r²SCAN+rVV10 gives RP Ca3Ti2O7 ((001) film at +2% biaxial strain, space group Cmc21) (remark: not checked against measurements) a mean bond length of Ca of 2.426 Å, a shortest bond of Ca of 2.264 Å, an effective coordination number of Ca of 6.6, a largest displacement of Ca from its ideal site of 0.30 Å, a mean bond length of Ti of 1.955 Å and a shortest bond of Ti of 1.902 Å.